Computed values

formula	symmetry	theory	largest atomic moment [μB]	magnetisation [T]	size of the spin polarisation at Fermi level [%]	lead of parallel spins over the best other order [meV per magnetic atom]
Ti3Ge	No. 225	r²SCAN	1.20	0.33	25	98.8